Relaxed structures from a DFT study of these cases:
- interstitial Cl in WC (P-6m2)
- a neutral C vacancy in WC (P-6m2)
- Cl trapped at a vacancy of C in WC (P-6m2)
- a neutral W vacancy in WC (P-6m2)
- Cl trapped at a vacancy of W in WC (P-6m2)
- Cl migration by the interstitial mechanism in WC (P-6m2); at rest Cl takes a site of C and pushes that atom out

They can include metastable forms, forms that only their symmetry keeps from distorting, and reference structures, such as a clean host or a free molecule. Many lattices were held, and may come from another functional. Learned potentials proposed many of the starting structures, and made any amorphous part.

A supercell (64 C, 1 Cl and 64 W atoms), relaxed in r2SCAN:
129
Lattice="0 0 11.3592 11.6671 0 0 -5.8336 10.104 0" pbc="T T T"
W -1.458 7.575 0
W 1.457 7.575 0
C 2.961 1.694 1.404
C 5.833 1.684 1.407
C 8.705 1.694 1.405
C -1.485 4.23 1.405
C 1.483 4.23 1.405
C 4.39 4.222 1.411
C 7.277 4.222 1.411
C -2.92 6.738 1.414
C -0.001 6.725 1.424
C 2.92 6.738 1.414
C 5.834 6.73 1.411
C -4.373 9.244 1.416
C 4.373 9.244 1.417
C -1.459 9.26 1.421
C 1.458 9.26 1.421
Cl -0.001 1.716 1.464
W 4.422 2.536 2.838
W 7.246 2.536 2.838
W -0.001 5.034 2.845
W 2.942 5.077 2.84
W 5.835 5.059 2.839
W 8.725 5.078 2.84
W -1.456 7.572 2.84
W 1.455 7.571 2.84
W 4.369 7.555 2.84
W 7.3 7.556 2.84
W -2.897 10.094 2.839
W 0 10.1 2.839
W 2.896 10.094 2.839
W 1.677 2.611 2.862
W 9.992 2.61 2.862
W 5.835 9.941 2.886
C -0.65 1.503 4.225
C 0.65 1.503 4.224
C 3.04 1.691 4.27
C 5.833 1.685 4.265
C 8.625 1.69 4.27
C -1.504 4.22 4.27
C 1.503 4.22 4.27
C 4.396 4.224 4.267
C 7.272 4.225 4.267
C -2.918 6.737 4.265
C -0.001 6.717 4.258
C 2.918 6.737 4.265
C 5.834 6.729 4.267
C -4.35 9.201 4.273
C 4.35 9.2 4.272
C -1.45 9.255 4.259
C 1.448 9.255 4.259
W 4.408 2.534 5.69
W 7.26 2.534 5.691
W 1.564 2.562 5.721
W 10.103 2.56 5.721
W -0.001 5.036 5.682
W 2.933 5.067 5.687
W 5.834 5.059 5.685
W 8.734 5.067 5.687
W -1.456 7.572 5.681
W 1.456 7.572 5.681
W 4.372 7.565 5.688
W 7.297 7.566 5.688
W -2.893 10.092 5.688
W 0 10.1 5.682
W 2.893 10.092 5.688
W 5.835 10.065 5.701
C 0 1.693 7.063
C 2.945 1.685 7.108
C 5.834 1.68 7.111
C 8.722 1.685 7.109
C -1.466 4.226 7.114
C 1.465 4.226 7.115
C 4.382 4.217 7.109
C 7.286 4.217 7.108
C -2.915 6.74 7.105
C 0 6.729 7.097
C 2.915 6.74 7.105
C 5.834 6.737 7.108
C -4.363 9.256 7.104
C -1.456 9.26 7.099
C 1.456 9.26 7.099
C 4.363 9.257 7.104
W 0.001 0.005 8.508
W 5.834 -0.001 8.522
W -1.459 2.526 8.512
W 1.46 2.526 8.512
W 4.385 2.529 8.521
W 7.283 2.53 8.521
W 0 5.052 8.517
W 2.924 5.059 8.52
W 5.835 5.058 8.521
W 8.744 5.059 8.52
W -4.374 7.577 8.519
W -1.457 7.575 8.521
W 1.457 7.575 8.521
W 4.376 7.577 8.519
W -2.911 10.102 8.518
W 2.911 10.102 8.518
C 0 1.684 9.947
C 2.937 1.687 9.928
C 5.833 1.681 9.936
C 8.73 1.687 9.928
C -1.474 4.222 9.929
C 1.474 4.223 9.929
C 4.382 4.215 9.935
C 7.286 4.215 9.935
C -2.917 6.739 9.937
C -0.001 6.728 9.942
C 2.917 6.739 9.937
C 5.834 6.738 9.936
C -4.371 9.251 9.929
C -1.461 9.261 9.942
C 1.461 9.261 9.942
C 4.371 9.251 9.929
W 1.539 2.568 11.297
W 10.129 2.568 11.296
W 5.834 10.03 11.3
W 2.92 -0.001 11.353
W 8.747 -0.001 11.353
W 4.394 2.53 11.351
W 7.273 2.531 11.351
W -0.001 5.048 11.357
W 2.93 5.066 11.353
W 5.835 5.058 11.356
W 8.739 5.066 11.353
W -4.372 7.571 11.354
W 4.374 7.571 11.354
W 0 10.103 11.357

A supercell (64 C, 1 Cl and 64 W atoms), relaxed in r2SCAN:
129
Lattice="0 0 11.3592 11.6671 0 0 -5.8336 10.104 0" pbc="T T T"
C 0 1.675 1.434
C 2.943 1.683 1.408
C 5.833 1.682 1.411
C 8.702 1.658 1.387
C -1.467 4.221 1.412
C 1.482 4.231 1.389
C 4.383 4.218 1.408
C 7.269 4.217 1.4
C 0.008 6.747 1.411
C 2.922 6.742 1.41
C 5.831 6.741 1.411
C -2.928 6.75 1.407
C -4.368 9.262 1.413
C -1.46 9.256 1.424
C 1.451 9.257 1.416
C 4.363 9.253 1.409
W 10.078 2.451 2.724
W 4.404 2.534 2.833
W 7.263 2.533 2.832
W 1.577 2.562 2.797
W 0.086 5.094 2.779
W 2.946 5.069 2.835
W 5.826 5.062 2.836
W 8.673 5.096 2.776
W -1.458 7.569 2.838
W 1.463 7.581 2.836
W 4.372 7.571 2.836
W 7.287 7.581 2.836
W -2.899 10.096 2.836
W -0.004 10.098 2.838
W 2.886 10.08 2.831
W 5.823 10.06 2.818
C -0.661 1.473 4.26
C 0.639 1.552 4.26
C 3.019 1.694 4.26
C 5.834 1.686 4.26
C 8.643 1.664 4.26
Cl -1.449 4.199 4.26
C 1.51 4.227 4.26
C 4.392 4.226 4.26
C 7.276 4.233 4.26
C -2.934 6.734 4.26
C 0.021 6.728 4.26
C 2.927 6.743 4.26
C 5.829 6.742 4.26
C -4.376 9.236 4.26
C 4.352 9.217 4.26
C -1.451 9.252 4.26
C 1.445 9.25 4.26
W 4.404 2.534 5.686
W 7.263 2.533 5.688
W 1.577 2.562 5.723
W 0.085 5.094 5.741
W 2.946 5.069 5.685
W 5.826 5.062 5.683
W 8.673 5.096 5.744
W -1.458 7.569 5.682
W 1.463 7.581 5.684
W 4.372 7.571 5.684
W 7.287 7.581 5.684
W -2.9 10.096 5.683
W -0.004 10.098 5.681
W 2.886 10.08 5.688
W 5.823 10.059 5.702
W 10.078 2.452 5.796
C 0 1.675 7.085
C 2.943 1.683 7.111
C 5.833 1.683 7.109
C 8.702 1.658 7.133
C -1.466 4.221 7.108
C 1.482 4.231 7.131
C 4.383 4.217 7.112
C 7.269 4.217 7.12
C 0.008 6.747 7.109
C 2.921 6.742 7.109
C 5.831 6.741 7.108
C -2.928 6.75 7.113
C -4.368 9.262 7.106
C -1.46 9.256 7.096
C 1.451 9.257 7.104
C 4.363 9.253 7.111
W -0.001 0.001 8.522
W 1.459 2.525 8.527
W 4.38 2.528 8.524
W 7.281 2.526 8.53
W 10.207 2.522 8.537
W 0.001 5.051 8.531
W 2.926 5.058 8.527
W 5.831 5.059 8.525
W 8.746 5.057 8.532
W -4.378 7.584 8.525
W -1.459 7.578 8.525
W 1.459 7.578 8.524
W 4.376 7.58 8.524
W -2.914 10.102 8.523
W -0.003 10.101 8.522
W 2.908 10.093 8.529
C 0.002 1.68 9.939
C 2.917 1.685 9.939
C 5.831 1.679 9.939
C 8.743 1.679 9.939
C -1.462 4.208 9.939
C 1.465 4.208 9.939
C 4.378 4.211 9.939
C 7.287 4.213 9.939
C -2.92 6.741 9.939
C 0 6.734 9.939
C 2.917 6.739 9.939
C 5.834 6.742 9.939
C -4.376 9.265 9.939
C -1.461 9.259 9.939
C 1.452 9.259 9.939
C 4.375 9.261 9.939
W 7.281 2.526 11.349
W 10.207 2.523 11.342
W 0.001 5.051 11.348
W 8.746 5.056 11.347
W -0.001 0.001 11.357
W 1.459 2.525 11.351
W 4.38 2.528 11.355
W 2.926 5.058 11.352
W 5.831 5.059 11.354
W -4.378 7.584 11.354
W -1.459 7.578 11.354
W 1.459 7.578 11.355
W 4.376 7.58 11.355
W -2.915 10.102 11.356
W -0.003 10.101 11.357
W 2.908 10.093 11.35

A supercell (64 C, 1 Cl and 64 W atoms), relaxed in r2SCAN:
129
Lattice="0 0 11.3592 11.6671 0 0 -5.8336 10.104 0" pbc="T T T"
W 5.833 0 0
C 2.932 1.694 1.411
C 5.833 1.685 1.416
C 8.733 1.694 1.411
C -1.485 4.232 1.409
C 1.484 4.232 1.407
C 4.387 4.21 1.41
C 7.281 4.21 1.41
C -2.917 6.733 1.408
C -0.001 6.745 1.416
C 2.916 6.733 1.408
C 5.834 6.711 1.409
C -4.362 9.22 1.399
C 4.361 9.219 1.399
C -1.465 9.268 1.422
C 1.463 9.268 1.422
Cl 0 1.666 1.467
W 5.833 0.003 2.84
W 4.396 2.529 2.839
W 7.272 2.529 2.84
W 5.835 5.042 2.838
W 0 5.091 2.834
W 2.941 5.079 2.836
W 8.727 5.08 2.836
W 4.363 7.532 2.838
W 7.305 7.532 2.838
W -1.46 7.587 2.837
W 1.46 7.586 2.837
W 5.832 9.857 2.846
W -2.927 10.103 2.842
W 2.925 10.102 2.842
W 1.594 2.664 2.869
W 10.076 2.664 2.87
C 0.003 2.43 4.218
C -0.013 1.136 4.305
C 2.926 1.712 4.268
C 5.833 1.686 4.264
C 8.739 1.712 4.268
C 4.387 4.212 4.265
C 7.281 4.212 4.265
C -1.509 4.312 4.266
C 1.509 4.312 4.266
C -2.915 6.734 4.264
C 2.914 6.733 4.263
C 5.834 6.7 4.266
C -0.001 6.761 4.258
C -4.352 9.171 4.269
C 4.349 9.169 4.268
C -1.467 9.269 4.258
C 1.465 9.269 4.258
W 5.833 0.002 5.68
W 4.384 2.525 5.685
W 7.284 2.525 5.685
W 1.491 2.575 5.704
W 10.178 2.575 5.704
W 5.835 5.04 5.684
W 0 5.088 5.685
W 2.932 5.065 5.686
W 8.737 5.066 5.687
W 4.365 7.538 5.689
W 7.303 7.539 5.689
W -1.459 7.583 5.681
W 1.459 7.582 5.681
W -2.919 10.097 5.685
W 2.918 10.097 5.685
W 5.833 9.936 5.756
C 0 1.681 7.068
C 2.925 1.673 7.106
C 5.834 1.679 7.1
C 8.743 1.673 7.106
C -1.468 4.22 7.1
C 1.469 4.22 7.1
C 4.378 4.203 7.105
C 7.29 4.204 7.105
C -2.911 6.731 7.108
C 0 6.742 7.1
C 2.911 6.731 7.109
C 5.834 6.717 7.111
C -4.349 9.231 7.126
C 4.348 9.231 7.127
C -1.461 9.264 7.096
C 1.461 9.264 7.096
W -1.456 2.521 8.51
W 1.457 2.521 8.51
W 4.379 2.522 8.517
W 7.289 2.523 8.517
W 5.834 5.041 8.52
W 0 5.054 8.514
W 2.921 5.05 8.519
W 8.748 5.051 8.518
W -1.458 7.577 8.52
W 1.459 7.577 8.52
W 4.372 7.561 8.522
W 7.296 7.561 8.522
W -2.913 10.099 8.518
W 0 10.102 8.519
W 2.914 10.099 8.518
W 5.834 10.098 8.517
C 0 1.681 9.948
C 2.931 1.687 9.928
C 5.834 1.681 9.935
C 8.736 1.687 9.928
C -1.466 4.223 9.927
C 1.467 4.223 9.926
C 4.378 4.206 9.934
C 7.29 4.206 9.934
C -2.913 6.733 9.935
C 0 6.733 9.939
C 2.913 6.733 9.935
C 5.834 6.722 9.935
C -4.371 9.238 9.929
C 4.37 9.239 9.929
C -1.461 9.264 9.941
C 1.461 9.265 9.941
W 1.527 2.567 11.297
W 10.141 2.567 11.297
W 0 5.057 11.35
W 5.834 10.01 11.296
W 2.916 -0.001 11.356
W 8.752 0 11.356
W 4.387 2.525 11.354
W 7.281 2.525 11.354
W 5.835 5.042 11.355
W 2.927 5.059 11.35
W 8.742 5.06 11.35
W -1.459 7.58 11.356
W 1.459 7.579 11.356
W 4.37 7.555 11.352
W 7.298 7.556 11.352

A supercell (64 C, 1 Cl and 64 W atoms), relaxed in r2SCAN:
129
Lattice="0 0 11.3592 11.6671 0 0 -5.8336 10.104 0" pbc="T T T"
W -0.004 5.049 0.003
W 1.46 7.571 -0.001
C 0.793 1.312 1.419
Cl -0.758 1.642 1.414
C 3.03 1.676 1.42
C 5.83 1.685 1.42
C 8.612 1.694 1.42
C 1.481 4.176 1.42
C 4.379 4.215 1.42
C 7.262 4.227 1.42
C -1.513 4.266 1.42
C -2.912 6.739 1.42
C 0.005 6.725 1.42
C 2.916 6.732 1.42
C 5.831 6.725 1.42
C -4.298 9.163 1.421
C -1.428 9.245 1.42
C 4.38 9.21 1.421
C 1.462 9.252 1.42
W 4.399 2.53 2.848
W -0.004 5.049 2.837
W 2.922 5.059 2.844
W 5.824 5.059 2.843
W 8.723 5.083 2.847
W -1.449 7.572 2.843
W 1.46 7.571 2.841
W 4.374 7.564 2.845
W 7.304 7.55 2.847
W -2.871 10.081 2.849
W 0.007 10.099 2.843
W 1.567 2.537 2.883
W 7.243 2.538 2.852
W -5.751 9.994 2.885
W 2.888 10.091 2.852
W 10.014 2.665 3.019
C 0.009 1.686 4.25
C 2.943 1.684 4.272
C 5.826 1.68 4.274
C 8.689 1.662 4.3
C 1.457 4.222 4.275
C 4.374 4.215 4.267
C 7.272 4.221 4.276
C -1.468 4.277 4.307
C -2.916 6.741 4.272
C 0.003 6.734 4.257
C 2.916 6.736 4.264
C 5.831 6.733 4.272
C -4.353 9.238 4.273
C -1.446 9.255 4.263
C 1.457 9.255 4.26
C 4.369 9.254 4.264
W 0.003 0.002 5.687
W 1.46 2.524 5.684
W 4.376 2.527 5.686
W 7.275 2.529 5.691
W 10.206 2.526 5.705
W 0.006 5.063 5.686
W 2.917 5.055 5.683
W 5.825 5.056 5.683
W 8.739 5.065 5.692
W -4.375 7.576 5.686
W -1.454 7.578 5.683
W 1.46 7.576 5.68
W 4.375 7.578 5.682
W -2.908 10.101 5.687
W 0.001 10.101 5.684
W 2.913 10.096 5.687
C 0.002 1.679 7.1
C 2.92 1.681 7.1
C 5.83 1.681 7.1
C 8.742 1.682 7.099
C -1.462 4.219 7.099
C 1.462 4.212 7.099
C 4.371 4.211 7.1
C 7.282 4.215 7.099
C -2.913 6.743 7.099
C 0.004 6.739 7.099
C 2.919 6.736 7.1
C 5.831 6.741 7.1
C -4.37 9.263 7.1
C -1.456 9.261 7.1
C 1.459 9.258 7.1
C 4.38 9.261 7.1
W 0.003 0.002 8.513
W 1.46 2.525 8.516
W 4.376 2.527 8.513
W 7.274 2.529 8.508
W 10.206 2.527 8.493
W 0.007 5.064 8.513
W 2.917 5.055 8.516
W 5.825 5.057 8.517
W 8.739 5.065 8.507
W -4.375 7.576 8.513
W -1.454 7.579 8.516
W 1.46 7.577 8.519
W 4.375 7.578 8.517
W -2.908 10.101 8.513
W 0.001 10.101 8.516
W 2.912 10.097 8.512
C 0.009 1.687 9.949
C 2.943 1.684 9.928
C 5.826 1.68 9.925
C 8.689 1.663 9.899
C 1.457 4.223 9.924
C 4.374 4.215 9.932
C 7.272 4.222 9.923
C -1.467 4.279 9.89
C -2.916 6.741 9.927
C 0.004 6.734 9.942
C 2.916 6.736 9.935
C 5.831 6.733 9.927
C -4.354 9.239 9.927
C -1.446 9.256 9.936
C 1.457 9.256 9.939
C 4.368 9.254 9.935
W 10.011 2.67 11.177
W 1.568 2.538 11.317
W 7.243 2.538 11.347
W -5.753 9.993 11.316
W 2.888 10.09 11.348
W 4.399 2.53 11.352
W 2.922 5.059 11.356
W 5.824 5.059 11.357
W 8.722 5.084 11.352
W -1.45 7.572 11.356
W 4.374 7.564 11.355
W 7.304 7.551 11.353
W -2.871 10.081 11.35
W 0.007 10.099 11.356

A supercell (63 C, 1 Cl and 64 W atoms), relaxed in r2SCAN:
128
Lattice="0 0 11.3592 11.6671 0 0 -5.8336 10.104 0" pbc="T T T"
W 2.914 0 -0.001
W 5.833 0 0
W -1.459 7.576 0
W 1.459 7.576 0
Cl 0 1.683 1.42
C 2.926 1.7 1.42
C 5.834 1.688 1.42
C 8.74 1.7 1.42
C -1.478 4.209 1.419
C 1.477 4.209 1.42
C 4.383 4.213 1.42
C 7.285 4.213 1.42
C -2.921 6.732 1.42
C -0.001 6.73 1.42
C 2.921 6.732 1.42
C 5.834 6.726 1.42
C -4.385 9.244 1.42
C 4.385 9.245 1.42
C -1.463 9.263 1.42
C 1.462 9.264 1.42
W 2.914 0 2.841
W 5.833 0 2.84
W 8.753 0.001 2.841
W 4.388 2.527 2.842
W 7.28 2.527 2.842
W 0 5.048 2.841
W 2.926 5.059 2.842
W 5.834 5.05 2.841
W 8.742 5.06 2.842
W -1.459 7.576 2.84
W 1.459 7.576 2.839
W 4.373 7.565 2.842
W 7.296 7.565 2.842
W 1.536 2.57 2.905
W 10.132 2.569 2.906
W 5.834 10.013 2.905
C 0 1.683 4.257
C 2.935 1.685 4.271
C 5.834 1.683 4.262
C 8.732 1.685 4.271
C -1.47 4.224 4.271
C 1.47 4.224 4.271
C 4.38 4.211 4.264
C 7.288 4.211 4.264
C -2.917 6.735 4.262
C 0 6.731 4.257
C 2.917 6.735 4.262
C 5.834 6.73 4.264
C -4.368 9.244 4.271
C 4.368 9.244 4.271
C -1.462 9.263 4.257
C 1.461 9.263 4.257
W 1.46 2.526 5.69
W 4.38 2.526 5.683
W 7.288 2.526 5.684
W 10.208 2.526 5.69
W 0 5.053 5.685
W 2.921 5.054 5.684
W 5.834 5.051 5.681
W 8.747 5.054 5.684
W -1.458 7.577 5.679
W 1.459 7.577 5.679
W 4.374 7.572 5.684
W 7.293 7.572 5.683
W -2.915 10.102 5.685
W 0 10.103 5.679
W 2.915 10.101 5.685
W 5.834 10.101 5.69
C 0 1.683 7.099
C 2.921 1.683 7.099
C 5.834 1.681 7.099
C 8.747 1.682 7.099
C -1.46 4.212 7.099
C 1.46 4.213 7.099
C 4.376 4.21 7.099
C 7.291 4.21 7.099
C -2.915 6.736 7.099
C 0 6.735 7.099
C 2.915 6.736 7.099
C 5.834 6.734 7.099
C -4.373 9.258 7.099
C -1.459 9.261 7.099
C 1.458 9.261 7.099
C 4.373 9.258 7.099
W 1.46 2.526 8.509
W 4.38 2.526 8.515
W 7.287 2.526 8.515
W 10.208 2.526 8.508
W 0 5.053 8.514
W 2.921 5.054 8.515
W 5.834 5.051 8.518
W 8.747 5.054 8.515
W -1.458 7.577 8.52
W 1.459 7.577 8.52
W 4.374 7.572 8.515
W 7.293 7.572 8.515
W -2.914 10.102 8.514
W 0 10.103 8.52
W 2.915 10.101 8.514
W 5.834 10.101 8.509
C 0 1.682 9.942
C 2.935 1.685 9.928
C 5.833 1.683 9.937
C 8.732 1.685 9.928
C -1.47 4.224 9.928
C 1.469 4.224 9.928
C 4.38 4.211 9.935
C 7.288 4.211 9.935
C -2.917 6.735 9.937
C 0 6.732 9.942
C 2.917 6.735 9.937
C 5.834 6.73 9.935
C -4.368 9.244 9.928
C 4.368 9.244 9.928
C -1.462 9.263 9.942
C 1.461 9.263 9.942
W 1.536 2.569 11.293
W 10.132 2.569 11.293
W 5.834 10.013 11.293
W 8.753 0.001 11.358
W 4.388 2.527 11.357
W 7.28 2.528 11.357
W 0 5.048 11.358
W 2.926 5.059 11.357
W 5.834 5.05 11.358
W 8.742 5.06 11.357
W 4.372 7.565 11.357
W 7.296 7.565 11.357

A supercell (64 C, 1 Cl and 63 W atoms), relaxed in r2SCAN:
128
Lattice="0 0 11.3592 11.6671 0 0 -5.8336 10.104 0" pbc="T T T"
W -1.432 2.536 0.004
W 4.379 2.529 0.001
W 7.292 2.525 0.001
W 1.449 2.552 0
W -2.913 5.046 0
W 5.832 5.045 0.001
W -4.341 7.551 0.013
W -1.456 7.575 0.001
W 4.347 7.572 0
W -2.877 10.086 0.013
W 0.006 10.102 0
W 2.921 10.074 0.004
C 2.916 1.687 1.407
C 5.835 1.684 1.42
C 8.758 1.679 1.405
C -1.464 4.211 1.415
C 1.458 4.213 1.412
C 4.375 4.209 1.423
C 7.292 4.207 1.42
C -2.914 6.721 1.418
C -0.004 6.737 1.418
C 2.913 6.733 1.413
C 5.83 6.734 1.407
C -1.445 9.265 1.418
C 1.454 9.264 1.415
C -0.002 1.786 1.477
C 4.285 9.211 1.477
C -4.275 9.203 1.558
W 5.838 0.002 2.841
W 11.661 0.002 2.788
W -1.456 2.535 2.839
W 1.45 2.537 2.836
W 4.377 2.528 2.839
W 7.292 2.525 2.841
W 5.832 5.048 2.839
W 8.75 5.046 2.841
W -0.002 5.059 2.84
W 2.916 5.051 2.837
W -4.364 7.561 2.85
W -1.455 7.575 2.843
W 1.451 7.575 2.84
W 4.36 7.578 2.837
W -2.897 10.102 2.85
W 2.91 10.096 2.839
C -0.001 1.68 4.25
C 2.915 1.686 4.269
C 5.834 1.686 4.258
C 8.747 1.685 4.27
C -1.458 4.212 4.261
C 1.456 4.212 4.26
C 4.375 4.209 4.257
C 7.289 4.207 4.258
C -2.914 6.733 4.264
C -0.002 6.736 4.259
C 2.913 6.736 4.26
C 5.83 6.735 4.269
C -4.383 9.266 4.255
C -1.455 9.26 4.264
C 1.456 9.259 4.261
C 4.377 9.264 4.25
W 2.913 0.002 5.678
W 8.75 0.002 5.676
W 11.662 0.002 5.67
W 1.457 2.523 5.674
W 4.375 2.526 5.678
W 7.291 2.525 5.678
W 10.206 2.524 5.676
W -2.916 5.051 5.678
W -0.002 5.052 5.678
W 2.916 5.051 5.677
W 5.832 5.051 5.678
W -1.46 7.578 5.679
W 1.457 7.578 5.678
W 4.376 7.579 5.674
W 7.288 7.579 5.678
W 0 10.102 5.678
C -0.006 1.676 7.104
C 2.919 1.685 7.091
C 5.833 1.686 7.099
C 8.746 1.686 7.086
C -1.46 4.211 7.096
C 1.457 4.212 7.094
C 4.376 4.209 7.099
C 7.289 4.208 7.099
C -2.917 6.733 7.098
C -0.005 6.738 7.1
C 2.913 6.735 7.094
C 5.832 6.732 7.091
C -4.388 9.269 7.108
C -1.456 9.262 7.098
C 1.456 9.261 7.096
C 4.378 9.27 7.104
W 2.938 0.013 8.505
W 5.834 0.003 8.518
W 11.646 0.011 8.539
W -1.464 2.541 8.514
W 1.458 2.541 8.513
W 4.379 2.528 8.518
W 7.289 2.527 8.518
W 5.833 5.046 8.518
W 8.747 5.048 8.518
W -0.003 5.061 8.516
W 2.917 5.051 8.517
W -1.462 7.579 8.518
W 1.448 7.575 8.516
W 4.361 7.569 8.513
W 7.29 7.552 8.505
W 2.9 10.1 8.514
C -4.226 9.175 9.848
C 5.835 1.684 9.94
C -0.002 1.846 9.85
C -1.466 4.215 9.941
C 1.46 4.217 9.941
C 4.378 4.208 9.936
C 7.292 4.207 9.94
C -2.917 6.722 9.945
C -0.007 6.739 9.937
C 2.911 6.73 9.941
C 4.233 9.181 9.85
C -1.448 9.268 9.945
C 1.45 9.264 9.941
C 2.918 1.684 9.953
C 8.753 1.682 9.958
C 5.833 6.733 9.954
Cl -5.401 9.855 11.073
W -0.004 5.057 11.357
W 2.918 5.05 11.357
W 1.451 7.577 11.357

A supercell (64 C, 1 Cl and 63 W atoms), relaxed in r2SCAN:
128
Lattice="0 0 11.3592 11.6671 0 0 -5.8336 10.104 0" pbc="T T T"
W 2.891 0.006 0.032
W 5.833 -0.001 0.005
W 8.774 0.006 0.032
W 4.381 2.527 -0.001
W 7.284 2.527 -0.001
W 5.832 5.038 0.005
W -1.463 7.582 0.005
W 1.464 7.582 0.005
W 4.373 7.571 0.03
W 7.294 7.571 0.031
Cl 0 1.444 1.238
C 2.916 1.691 1.411
C 5.832 1.69 1.422
C 8.749 1.69 1.412
C -1.463 4.203 1.408
C 1.461 4.203 1.409
C 4.376 4.208 1.424
C 7.289 4.208 1.423
C -2.914 6.727 1.424
C -0.001 6.734 1.418
C 2.912 6.727 1.424
C 5.832 6.719 1.423
C -1.457 9.267 1.422
C 1.456 9.266 1.422
C -4.316 9.205 1.517
C 4.313 9.204 1.517
W 4.381 2.526 2.842
W 7.285 2.526 2.842
W 0 5.042 2.835
W 2.918 5.05 2.841
W 5.833 5.043 2.844
W 8.749 5.049 2.841
W -1.451 7.573 2.845
W 1.451 7.573 2.845
W 0 10.102 2.847
W 2.911 10.092 2.85
W 1.493 2.55 2.867
W 10.174 2.549 2.866
W -4.359 7.56 2.855
W 4.358 7.56 2.855
W 5.834 9.981 2.883
W -2.911 10.092 2.85
C 0 1.681 4.232
C 2.921 1.693 4.263
C 5.833 1.685 4.263
C 8.745 1.693 4.263
C -1.466 4.214 4.255
C 1.466 4.215 4.256
C 4.376 4.208 4.263
C 7.29 4.207 4.262
C -2.911 6.732 4.269
C 0 6.733 4.262
C 2.91 6.733 4.269
C 5.833 6.729 4.283
C -4.362 9.237 4.28
C 4.362 9.237 4.28
C -1.459 9.261 4.269
C 1.458 9.261 4.269
W 0 0.004 5.678
W 2.917 0.002 5.69
W 5.833 0 5.685
W 8.75 0.002 5.69
W -1.462 2.532 5.669
W 1.461 2.531 5.67
W 4.377 2.525 5.682
W 7.29 2.525 5.682
W 5.833 5.047 5.682
W 0 5.059 5.68
W 2.92 5.054 5.681
W 8.747 5.054 5.681
W -1.459 7.581 5.685
W 1.459 7.581 5.685
W 4.376 7.571 5.687
W 7.291 7.571 5.687
C -0.001 1.703 7.073
C 2.92 1.68 7.096
C 5.833 1.679 7.103
C 8.745 1.681 7.097
C -1.462 4.223 7.086
C 1.46 4.223 7.086
C 4.375 4.206 7.099
C 7.29 4.205 7.099
C -2.925 6.742 7.111
C -0.001 6.749 7.102
C 2.924 6.742 7.11
C 5.833 6.729 7.106
C -4.378 9.272 7.102
C -1.464 9.27 7.112
C 1.462 9.27 7.112
C 4.377 9.271 7.102
W 2.894 0.003 8.52
W 5.833 0.001 8.526
W 8.772 0.003 8.52
W 0 0.083 8.472
W 4.378 2.525 8.517
W 7.287 2.525 8.517
W -1.462 2.559 8.498
W 1.462 2.559 8.498
W 5.833 5.04 8.517
W -2.924 5.063 8.515
W 0 5.078 8.509
W 2.923 5.063 8.514
W -1.465 7.59 8.526
W 1.465 7.59 8.527
W 4.376 7.563 8.515
W 7.291 7.563 8.515
C 0 1.804 9.83
C 2.925 1.681 9.934
C 5.832 1.68 9.939
C 8.741 1.682 9.933
C 4.379 4.207 9.935
C 7.286 4.206 9.935
C -1.469 4.255 9.921
C 1.468 4.255 9.919
C -2.928 6.749 9.949
C 2.928 6.749 9.949
C 5.833 6.673 9.934
C 0 6.754 9.943
C -4.46 9.25 9.974
C -1.481 9.276 9.953
C 1.48 9.276 9.954
C 4.458 9.251 9.974
C 5.833 9.078 10.389
W 1.521 2.574 11.277
W 10.146 2.574 11.277
W -2.922 5.062 11.357
W 0 5.065 11.353
W 2.922 5.062 11.357
